Calculated properties

According to r²SCAN+rVV10, AgGaGe2Se6 in Cc, #9 has an EFG Vzz (Ag) of 11.1 ×10²¹ V/m², an Ag quadrupolar asymmetry parameter ηQ of 0.33, an EFG Vzz (Ga) of 1.53 ×10²¹ V/m², a Ga quadrupolar asymmetry parameter ηQ of 0.82, a Ga NQCC (absolute value) of 6.34 MHz and a highest NQR transition frequency for Ga of 3.51 MHz. According to r²SCAN+rVV10, SrAu2Bi3 in C2/m, #12 has an EFG Vzz (Sr) of 4.22 ×10²¹ V/m², a Sr quadrupolar asymmetry parameter ηQ of 0.50, a Sr NQCC (absolute value) of 31.1 MHz and a highest NQR transition frequency for Sr of 5.07 MHz. According to r²SCAN+U, AlW2MoO8 in P2/c, #13 has an EFG Vzz (Mo) of 6.85 ×10²¹ V/m², a Mo quadrupolar asymmetry parameter ηQ of 0.19, a Mo NQCC (absolute value) of 3.64 MHz and a highest NQR transition frequency for Mo of 1.09 MHz. According to r²SCAN+rVV10, C8H4ClNO2 in Pna21 has an EFG Vzz (N) of -6.48 ×10²¹ V/m², a N quadrupolar asymmetry parameter ηQ of 0.33, a N NQCC (absolute value) of 3.20 MHz, a highest NQR transition frequency for N of 2.67 MHz, an EFG Vzz (Cl) of 35.1 ×10²¹ V/m² and a Cl quadrupolar asymmetry parameter ηQ of 0.14. At the DFT-r2SCAN level, GaAmTeO6 in P-31c, #163 shows an EFG Vzz (O) of 9.84 ×10²¹ V/m², an O quadrupolar asymmetry parameter ηQ of 0.72, an O NQCC (absolute value) of 6.09 MHz and a highest NQR transition frequency for O of 1.69 MHz. At the DFT-r2SCAN level, Y2NbRu5Si2 in P4/mbm, #127 shows an EFG Vzz (Si) of 0.30 ×10²¹ V/m² and a Si quadrupolar asymmetry parameter ηQ of 0.70. According to DFT-r2SCAN, Ba2AgZn3 in Cm, #8 has an EFG Vzz (Ag) of 5.78 ×10²¹ V/m² and an Ag quadrupolar asymmetry parameter ηQ of 0.28. At the DFT-r2SCAN level, Li2CdGeS4 in Pmn2_1, #31 shows an EFG Vzz (Ge) of -0.192 ×10²¹ V/m², a Ge quadrupolar asymmetry parameter ηQ of 0.26, a Ge NQCC (absolute value) of 0.909 MHz and a highest NQR transition frequency for Ge of 0.151 MHz. At the DFT-r2SCAN level, LuRhAl in Pnma shows an EFG Vzz (Lu) of 8.13 ×10²¹ V/m², a Lu quadrupolar asymmetry parameter ηQ of 0.28, a Lu NQCC (absolute value) of 686 MHz, a highest NQR transition frequency for Lu of 146 MHz, an EFG Vzz (Rh) of 8.71 ×10²¹ V/m² and a Rh quadrupolar asymmetry parameter ηQ of 0.31. At the DFT-r2SCAN level, WMoCo in Fddd, #70 shows an EFG Vzz (W) of 16.9 ×10²¹ V/m², a W quadrupolar asymmetry parameter ηQ of 0.84, an EFG Vzz (Mo) of -3.93 ×10²¹ V/m², a Mo quadrupolar asymmetry parameter ηQ of 0.64, a Mo NQCC (absolute value) of 2.09 MHz and a highest NQR transition frequency for Mo of 0.587 MHz. At the r²SCAN+rVV10 level, C7H6FNO in P21/c shows an EFG Vzz (O) of -13.1 ×10²¹ V/m², an O quadrupolar asymmetry parameter ηQ of 0.61, an O NQCC (absolute value) of 8.13 MHz, a highest NQR transition frequency for O of 2.29 MHz, an EFG Vzz (N) of -5.79 ×10²¹ V/m² and a N quadrupolar asymmetry parameter ηQ of 0.37. At the DFT-r2SCAN level, Y3Mn4Ge4 in Immm, #71 shows an EFG Vzz (Mn) of -2.94 ×10²¹ V/m², a Mn quadrupolar asymmetry parameter ηQ of 0.33, a Mn NQCC (absolute value) of 23.5 MHz and a highest NQR transition frequency for Mn of 6.91 MHz. At the DFT-r2SCAN level, Ca2YMg2 in Cmmm, #65 shows an EFG Vzz (Ca) of 0.60 ×10²¹ V/m², a Ca quadrupolar asymmetry parameter ηQ of 0.00, a Ca NQCC (absolute value) of 0.588 MHz, a highest NQR transition frequency for Ca of 0.126 MHz, an EFG Vzz (Y) of 3.07 ×10²¹ V/m² and an Y quadrupolar asymmetry parameter ηQ of 0.17. At the DFT-r2SCAN level, WCo2RuP4 in P-6m2, #187 shows an EFG Vzz (W) of -16.2 ×10²¹ V/m², a W quadrupolar asymmetry parameter ηQ of 0.00, an EFG Vzz (Co) of -0.25 ×10²¹ V/m², a Co quadrupolar asymmetry parameter ηQ of 0.00, a Co NQCC (absolute value) of 2.52 MHz and a highest NQR transition frequency for Co of 0.539 MHz. At the DFT-r2SCAN level, VMn6Ge in P4/mmm, #123 shows an EFG Vzz (V) of -0.23 ×10²¹ V/m², a V quadrupolar asymmetry parameter ηQ of 0.00, a V NQCC (absolute value) of 0.295 MHz, a highest NQR transition frequency for V of 0.063 MHz, an EFG Vzz (Ge) of 0.62 ×10²¹ V/m² and a Ge quadrupolar asymmetry parameter ηQ of 0.00. At the DFT-r2SCAN level, SrCoZn in Imma, #74 shows an EFG Vzz (Sr) of 3.84 ×10²¹ V/m², a Sr quadrupolar asymmetry parameter ηQ of 0.74, a Sr NQCC (absolute value) of 28.3 MHz, a highest NQR transition frequency for Sr of 4.50 MHz, an EFG Vzz (Co) of 2.94 ×10²¹ V/m² and a Co quadrupolar asymmetry parameter ηQ of 0.81. At the DFT-r2SCAN level, Ba2Ag3Ge in Pmm2, #25 shows an EFG Vzz (Ge) of 3.63 ×10²¹ V/m², a Ge quadrupolar asymmetry parameter ηQ of 0.21, a Ge NQCC (absolute value) of 17.2 MHz and a highest NQR transition frequency for Ge of 2.86 MHz. At the DFT-r2SCAN level, BaSrInSn in Amm2, #38 shows an EFG Vzz (Ba) of 3.79 ×10²¹ V/m², a Ba quadrupolar asymmetry parameter ηQ of 0.53, a Ba NQCC (absolute value) of 21.6 MHz, a highest NQR transition frequency for Ba of 11.3 MHz, an EFG Vzz (Sr) of 1.40 ×10²¹ V/m² and a Sr quadrupolar asymmetry parameter ηQ of 0.78. According to r²SCAN+rVV10, CuInZrTe3 in Pnma, #62 has an EFG Vzz (Cu) of 2.20 ×10²¹ V/m², a Cu quadrupolar asymmetry parameter ηQ of 0.00, a Cu NQCC (absolute value) of 11.7 MHz, a highest NQR transition frequency for Cu of 5.85 MHz, an EFG Vzz (In) of 4.03 ×10²¹ V/m² and an In quadrupolar asymmetry parameter ηQ of 0.39. At the r²SCAN+U level, Ca2PbNpO6 in R3, #146 shows an EFG Vzz (Pb) of 9.43 ×10²¹ V/m² and a Pb quadrupolar asymmetry parameter ηQ of 0.00. According to r²SCAN+rVV10, LiCeBr5 in C2/c, #15 has an EFG Vzz (Li) of -0.056 ×10²¹ V/m², a Li quadrupolar asymmetry parameter ηQ of 0.23, a Li NQCC (absolute value) of 0.054 MHz, a highest NQR transition frequency for Li of 0.027 MHz, an EFG Vzz (Ce) of 11.7 ×10²¹ V/m² and a Ce quadrupolar asymmetry parameter ηQ of 0.32. According to r²SCAN+rVV10, K2RhBr2Cl4 in I4/mmm has an EFG Vzz (K) of -0.09 ×10²¹ V/m², a K quadrupolar asymmetry parameter ηQ of 0.04, a K NQCC (absolute value) of 0.126 MHz, a highest NQR transition frequency for K of 0.063 MHz, an EFG Vzz (Rh) of 9.14 ×10²¹ V/m² and a Rh quadrupolar asymmetry parameter ηQ of 0.02. According to r²SCAN+rVV10, C28H22CuF12N8OP2 in C2, #5 has an EFG Vzz (O) of -15.7 ×10²¹ V/m², an O quadrupolar asymmetry parameter ηQ of 0.64, an O NQCC (absolute value) of 9.69 MHz and a highest NQR transition frequency for O of 2.72 MHz. At the DFT-r2SCAN level, Y2Al in I4/mmm, #139 shows an EFG Vzz (Y) of -3.62 ×10²¹ V/m², an Y quadrupolar asymmetry parameter ηQ of 0.00, an EFG Vzz (Al) of -2.27 ×10²¹ V/m², an Al quadrupolar asymmetry parameter ηQ of 0.00, an Al NQCC (absolute value) of 8.04 MHz and a highest NQR transition frequency for Al of 2.41 MHz.